the GaAsSb (Sb content 12.5%)/AlGaAs (Al content 87.5%) interface grown on GaAs(001) was studied in HSE06 + spin-orbit coupling, where its electron barrier from the first layer into the second equals 0.182 eV, its hole barrier from the first layer into the second equals 0.726 eV, its computed first layer's gap equals 1.057 eV and its computed second layer's gap equals 1.965 eV.
Within HSE06 + spin-orbit coupling, the InGaSb (In content 18.75%)/AlSb interface grown on InAs(001) is found to have an electron barrier from the first layer into the second of 0.467 eV, a hole barrier from the first layer into the second of 0.514 eV, a computed first layer's gap of 0.439 eV and a computed second layer's gap of 1.419 eV.